Simulation summary

Q: What does DFT-HSE06 give for VSn2La12KO24 (space group R3)?
A: The calculated band gap including spin-orbit coupling is 1.59 eV.

Task: estimate the r2SCANh result for Ca23ZnSb8B8O24 (space group P3).
Answer: calculated band gap including spin-orbit coupling 1.54 eV, calculated density 3.45 g cm⁻³ and energy relative to competing phases 15 meV atom⁻¹

Experiment gives In2Se3 (α) a band gap of 1.2 eV.
Q: What does DFT-HSE06 give for In2Se3 (space group I41/amd)?
A: The calculated band gap including spin-orbit coupling is 1.02 eV.

Q: What does r2SCANh give for W12PtMg11O48 (space group P2)?
A: The calculated band gap including spin-orbit coupling is 1.56 eV, the calculated density is 7.26 g cm⁻³ and the energy relative to competing phases is 26 meV atom⁻¹.

Q: What does r2SCAN's bands with HSE06's correction to the gap (with spin-orbit coupling) give for Ga2LiSbSe2 (space group P6_3mc) (temperature: 300, carriers: electrons, doping: 19)?
A: The calculated band gap including spin-orbit coupling is 1.84 eV.

Q: What does r2SCANh give for Sr16PbBi7PtSc7O48 (space group P-1)?
A: The calculated band gap including spin-orbit coupling is 1.77 eV, the calculated density is 6.62 g cm⁻³ and the energy relative to competing phases is 2 meV atom⁻¹.

Q: What does DFT-HSE06 give for Zr15HgPb16O48 (space group R3)?
A: The calculated band gap including spin-orbit coupling is 3.05 eV, the calculated density is 8.16 g cm⁻³ and the energy relative to competing phases is 61 meV atom⁻¹.

Task: estimate the DFT-HSE06 result for Li4HgCdSn2S8 (space group P-42m).
Answer: calculated band gap including spin-orbit coupling 2.69 eV

Task: estimate the DFT-HSE06 result for In8Mg2Na12Ge2Se5S19 (space group Pm).
Answer: calculated band gap including spin-orbit coupling 0.80 eV

Task: estimate the DFT-HSE06 result for Ba4Zr3TeO12 (space group Im-3m).
Answer: calculated band gap including spin-orbit coupling 2.73 eV

Task: estimate the DFT-HSE06 result for Ru11BrClO47 (space group P1).
Answer: calculated band gap including spin-orbit coupling 2.56 eV

Q: What does DFT-HSE06 give for PbBi3Ge5O18As (space group P1)?
A: The calculated band gap including spin-orbit coupling is 2.97 eV, the calculated density is 5.91 g cm⁻³ and the energy relative to competing phases is 37 meV atom⁻¹.